1. BiW<sub>4</sub>O<sub>12</sub> [Fmmm]: r2SCAN+U resistivity times mean free path along worst axis 60.6 ×10⁻¹⁶ Ω m²
2. SrLaGa [Cmcm]: DFT-r2SCAN resistivity times mean free path along worst axis 71.3 ×10⁻¹⁶ Ω m²